DFT results

## the aqueous cleavage of the Si-O bond of SiH3-OH by HF2⁻, 3 further explicit waters, etchant at 1 mol/L, associative path
DLPNO-CCSD(T)/CBS//B3LYP-D4 plus ωB97M-V/SMD solvation results
remark: this method missed its lab check; the change with temperature is unreliable
log10(k$_{Eyring}$/s⁻¹) per bond at 80 °C with 1 mol/L etchant: 1.5

## tetragonal (P42/nmc) HfO$_{2}$ co-doped with 6.25 at.% Mg and 12.5 at.% Ta (cation basis), σ = 0, single SQS configuration, Hf$_{26}$Ta$_{4}$Mg$_{2}$O$_{64}$
HSE06 results
remark: the same calculation in r2SCAN+rVV10 missed its lab check; the tetragonal cell is distorted, and is tetragonal only on average; functionals disagree widely
mean static dielectric constant at fixed strain: 27.4
lowest eigenvalue of the clamped static dielectric tensor: 19.0
intermediate principal static dielectric constant (strain-clamped): 30.1
ε$_{max}$^S (static, largest principal value): 33.1

## a Ge dangling bond (backed by two Ge and one O) near the interface of Al2O3 on Ge(001), 0.3 Å into the Ge from interface 2, the lower (001) face of Ge against Al2O3, total charge 0, reaction: Ge• + H2 → Ge-H + H
r2SCAN+rVV10 + transition-state theory with a kT/h prefactor results
remark: one path at one site in one model; the released atom ends up bonded, not free; an end point may not be fully relaxed; more than one step, with one saddle converged; not checked against measurements
base-10 logarithm of the reverse rate constant (s⁻¹) including zero-point energy at 125 °C: 6.0
base-10 logarithm of the reverse rate constant (s⁻¹) including zero-point energy at 400 °C: 9.0

## α-Al2O3 [R-3c], Ce on Al's site, charge +1, no free-carrier scattering, 1e20 defects/cm³
PBEsol (partly with r2SCAN force constants) + T-matrix and Boltzmann transport results
remark: the same calculation in r2SCAN missed its lab check on dopants that give free carriers; the defect's scattering is probably a little low; may not be converged in the phonon mesh
lattice thermal conductivity perpendicular to the c axis at room temperature: 24.0 W/m·K
lattice thermal conductivity along the c axis at room temperature: 24.2 W/m·K

## asymmetric 50.1° grain boundary (2 -3 0)/(-2 8 -7) (Σ39) in fcc Rh
RPBE results
remark: not checked against measurements
grain boundary energy per unit area: 1.42 J/m2

## the reaction CH2NH2* → CHNH2* + H* on Mo(110)
harmonic transition-state theory on rev-vdW-DF2 results
remark: this method missed its lab check on barriers
200 °C forward rate constant, log10(k/s⁻¹): 8.3
300 °C forward rate constant, log10(k/s⁻¹): 9.1
400 °C forward rate constant, log10(k/s⁻¹): 9.7
log10 of the reverse rate constant in s⁻¹ at 300 °C, per site at unit coverages: 5.2

## splitting of surface-bound HCO into surface-bound CO and one hydrogen adatom on the nickel/silicon-terminated (010) face of NiSi (b the shortest axis, c the longest)
optB88-vdW//rev-vdW-DF2 results
remark: not checked against measurements
ΔE$_{r}$ (each adsorbed species calculated separately): 0.32 eV

## subsurface boron occupying an interstitial position in Al(111), 2.0 B atoms/nm², lowest-energy site within 2.15 Å below the surface
rev-vdW-DF2 results
remark: this method missed its lab check on pure metals
E$_{abs}$ = E(host + B) − E(host) − [E(BH$_{3}$, gas) − 3/2 E(H$_{2}$, gas)]: -0.01 eV

## amorphous SiO$_{2}$ surface bearing 4.1 OH groups per nm², reaction [C2H3O2]* + Hf(OtBu)4 → OtBu* + [C2H3O2]Hf(OtBu)3 (Hf(OtBu)4 = tetrakis(tert-butoxo)hafnium) at a full inhibitor layer of acetic acid (bound by AcOH + OH* → C2H3O2* + H2O; 3.4 per nm²), 1.45 nm² supercell, gas pressure 10 Pa
transition-state theory on optB88-vdW//r2SCAN+rVV10 results
remark: not checked against measurements; an unconfirmed saddle; one patch of a glass that a learned potential made; the slab has a lower form; with estimated vibrations
log10(k/s⁻¹) from the adsorbed state at 250 °C: 2.1

## gas-phase reaction Hf(MeCp)2(CH3)2 + Si(NH2)4 → Hf(MeCp)2(CH3)(NH2) + Si(CH3)(NH2)3, second reactant: a molecular model of an amino group; surface modeled: silicon nitride
PW6B95-D3(BJ)//ωB97X-D3(BJ) results
remark: not checked against measurements; another of the model's groups binds in the highest saddle, which may lie too low; part of the path wasn't followed, so the barrier may be higher
enthalpic barrier at 298 K from infinitely separated reactants along the singlet reaction path: 63.9 kJ mol⁻¹

## H2S adsorbed on bare tetragonal SrTiO3(001), TiO2-ended, coverage 0.83 per nm², intact
HSE06-D3//r2SCAN+rVV10 results
remark: not checked against measurements; the real surface's reconstruction is left out
adsorption energy, defined as E(adsorbate/surface) − E(surface) − E(free adsorbate): -0.77 eV

## amorphous oxide with a metal composition of In:Ga:Zn = 4:1:1, O atom (bonded to 2 In and 1 Ga at 1.81 to 2.20 Å), non-defective cell, melt-quench realization 3
r2SCAN with semicore states results
remark: such values missed their lab check; a learned potential made the glass
oxygen-17 quadrupolar coupling C_Q: -3.55 MHz

## gaseous WCl5(SMe2)⁺, singlet, cation of: pentachloro(dimethyl sulfide)tungsten
ωB97X-D3(BJ) results
zero-point energy: 2.355 eV

## HfZrO4 [Pc], Ti on Hf's site, polar orthorhombic phase, Hf and Zr in alternate (001) planes, charge +1, spin 1/2, about C1 symmetry, nucleus: Ti with 7 O at 1.89 to 2.30 Å, part of the defect, 2.14 Å from the atom with the most spin
HSE06 results
remark: transition-metal guests' couplings missed their lab check; a lower, rearranged state exists; the orbital term is left out, and may be large
titanium-47 axial hyperfine parameter b, defined by A∥ = a + 2b: -0.28 MHz

## Ru [Fm-3m], [111] tensile deformation with full transverse and shear relaxation
r2SCAN results
tensile stress (true) at 1% extension: 5.92 GPa
tensile stress (true) at 2.5% extension: 14.2 GPa

## gaseous Ir(N2), name: (dinitrogen)iridium
ωB97M-V//ωB97X-D3(BJ) results
remark: a ground state's spin is unsure
Ir 5d character of the excess-electron orbital in the relaxed anion: 99 %
root-mean-square orbital radius r$_{rms}$ of the excess electron (relaxed anion): 1.1 Å

## gaseous SiOClBr, name: bromochlorooxosilicon
r2SCAN-D4//ωB97X-D3(BJ) results
remark: not checked against measurements
vertical electron affinity: 0.54 eV
electron affinity (adiabatic): 2.04 eV
anion vertical detachment energy: 3.17 eV

## an isolated pair of neutral Hf and Re atoms, lowest electronic state found, relative to the separate atoms
scalar-relativistic r2SCAN results
remark: not checked against measurements
interaction potential at an internuclear distance of 0.45 Å: 7148.5 eV
interaction potential at an internuclear distance of 0.5 Å: 5023.6 eV
interaction potential at an internuclear distance of 0.6 Å: 2545.4 eV
interaction potential at an internuclear distance of 0.7 Å: 1363.9 eV
interaction potential at an internuclear distance of 0.8 Å: 766.2 eV
interaction potential at an internuclear distance of 0.9 Å: 441.0 eV

## aqueous cleavage of the Si-O bond of Si(OPO(OH)2)(OSiH3)2-OSiH3 (a cluster model of SiO2) by water (helped by H3PO4), 3 additional explicit water molecules, 1 M etchant, associative mechanism
r2SCAN-D4/SMD//B3LYP-D4 results
remark: this method missed its lab check; the change with temperature is unreliable
log10(k$_{Eyring}$/s⁻¹) per bond at 80 °C with 1 mol/L etchant: 5.4
log10(k$_{Eyring}$/s⁻¹) per bond at 160 °C with 1 mol/L etchant: 5.2

## B1 MgO with 1 substitutional Ca on the Mg sublattice per 16-formula-unit supercell, stress-free, space group Im-3m
PBEsol results
remark: not checked against measurements
lowest Γ-point optical phonon frequency (32-atom cell, no LO-TO splitting): 240 cm^-1
highest Γ-point optical phonon frequency (32-atom cell, without LO-TO splitting): 624 cm^-1

## CHCO* → CH* + CO* on Pt(111)
harmonic transition-state theory on rev-vdW-DF2 results
remark: this method missed its lab check on barriers
200 °C forward rate constant, log10(k/s⁻¹): 6.0
300 °C forward rate constant, log10(k/s⁻¹): 7.4
400 °C forward rate constant, log10(k/s⁻¹): 8.3
log10 of the reverse rate constant in s⁻¹ at 300 °C, per site at unit coverages: -1.9

## SiMe3(NHSiMe3) adsorbed on bare Si0.5Ge0.5(100), with buckled dimers (p(2×2)), molecular adsorbate, areal density 0.82 nm⁻²
r2SCAN+rVV10 results
remark: one random arrangement of the alloy
min. d(N–Si), adsorbate N to surface Si: 2.00 Å
largest change in Si-N bond length on adsorption: 0.130 Å
largest change in Si-C bond length on adsorption: -0.028 Å
largest change in N-H bond length on adsorption: 0.022 Å

## nitrided SiO$_{2}$/4H-SiC(11-20), N atom (bonded to 3 Si at 1.70 to 1.81 Å; 1.7 Å from the defect's centre; 0.9 Å into the 4H-SiC from the interface) at a Si dangling bond (backed by two C and one N) (charge +1; 0.9 Å into the 4H-SiC from the interface) in a stack
PBEsol ΔSCF on HSE06 geometries results
remark: atoms' shifts narrowly missed their lab check; one small model of the interface
N 1s core-level shift relative to the same atom in the defect-free structure: 0.96 eV
contribution of initial-state effects to the nitrogen 1s XPS shift compared with the same atom without the defect: 1.13 eV
final-state contribution to the N 1s core-level shift relative to the same atom without the defect: -0.17 eV

## gaseous Ir(EtCp), name: (ethylcyclopentadienyl)iridium
binary-encounter-Bethe (BEB) theory on Hartree-Fock orbitals with an ωB97M-V threshold results
remark: not checked against measurements; Hartree-Fock's electronic state may differ from DFT's
Maxwellian electron-impact ionization rate coefficient at T$_{e}$ = 2 eV: 1.7e-15 m³/s
Maxwellian electron-impact ionization rate coefficient at T$_{e}$ = 3 eV: 8.6e-15 m³/s
Maxwellian electron-impact ionization rate coefficient at T$_{e}$ = 5 eV: 4.1e-14 m³/s
Maxwellian electron-impact ionization rate coefficient at T$_{e}$ = 10 eV: 1.8e-13 m³/s